Calculated properties

Within r²SCAN+rVV10, a C atom (in C2H5S; bonded to 2 H, C and S) of reacted EtSH (split into C2H5S (on Si) and H (on O)) on dried non-crystalline SiO2 with strained, surface-exposed Si and free OH at an areal density of 1.4 nm⁻² (surface coverage 0.69 nm⁻²) (remark: one small patch, and a learned potential made the glass; the surface is metastable, as it has a lower form; other products may be lower) is found to have a d_C-H of 1.09 Å, a d_C-C of 1.51 Å, a d_C-S of 1.86 Å and a height relative to the topmost heavy atom of the surface before adsorption of -0.5 Å. A C atom (in C9H15Pt; bonded to 3 H and Pt; one of 3 alike) of the adsorbed product of the step Pt(MeCp)Me3 → C9H15Pt* + H* (Pt(MeCp)Me3 dissociates at a C-H bond of the ring's methyl) on O(2×2)/Ru(0001) surface with hcp-site O at 1/4 ML coverage (surface coverage 0.99 nm⁻²) was studied in r²SCAN+rVV10 (remark: the product may have lower forms), where its d_C-H equals 1.09 Å, its d_C-Pt equals 2.05 Å and its height relative to the topmost heavy atom of the surface before adsorption equals 4.5 Å. A C atom (bonded to H, 2 C and Ru; one of 3 alike) of intact adsorbed (2,4-dimethylpentadienyl)(ethylcyclopentadienyl)ruthenium on bare Mo(110) slab (surface coverage 0.89 nm⁻²) was studied in r²SCAN+rVV10 (remark: partly dissociated, with a bond stretched by over 18%), where its d_C-H equals 1.09 Å, its lower end of the C–C bond-length range equals 1.43 Å, its longest C–C bond length equals 1.49 Å, its d_C-Ru equals 2.20 Å and its height relative to the topmost heavy atom of the surface before adsorption equals 2.9 Å. Within r²SCAN+rVV10, a C atom (in C5H3F6O2; bonded to H, O and 2 C) of reacted hexafluoroacetylacetone (enol) (turned into C5H3F6O2 (with H from the slab, on Si)) on H/Si(100)-(2×1) (1 ML, one H per dimer atom) (surface coverage 0.85 nm⁻²) (remark: other products may be lower) is found to have a d_C-H of 1.10 Å, a d_C-O of 1.42 Å, a lower end of the C–C bond-length range of 1.49 Å, a longest C–C bond length of 1.53 Å and a height relative to the topmost heavy atom of the surface before adsorption of 2.1 Å. A C atom (bonded to 3 H and Si) of intact adsorbed SiMeCl3 on amorphous Al2O3 with a surface OH density of 7.2 nm⁻² (surface coverage 0.90 nm⁻²) was studied in r²SCAN+rVV10 (remark: one small patch, and a learned potential made the glass; the surface is metastable, as it has a lower form; at best metastable, as a reacted form is lower; a bond of the surface opens), where its d_C-H equals 1.09 Å, its d_C-Si equals 1.85 Å and its height relative to the topmost heavy atom of the surface before adsorption equals 2.7 Å. Within r²SCAN+rVV10, a C atom (in C2H3O2; bonded to 3 H and C) of reacted acetic acid (split into C2H3O2 (on Hf) and H (on O)) on F/a-HfO2 at 6.7 F atoms nm⁻² (surface coverage 0.84 nm⁻²) (remark: one small patch, and a learned potential made the glass; the surface is metastable, as it has a lower form; other products may be lower) is found to have a d_C-H of 1.09 Å, a d_C-C of 1.49 Å and a height relative to the topmost heavy atom of the surface before adsorption of 1.0 Å.